Simulation summary

ordered Hf0.5Ti0.5GeSi (C2, monoclinic) was studied in PW91, where its density of states within about 0.2 eV of the Fermi level equals 0.340 states/eV per atom.

Within DFT (PBEsol), the (010) surface of AuCuSn2 (Imm2) (15.7 Å film) is found to have a density of states within about 0.2 eV of the Fermi level of 0.450 states/eV per atom.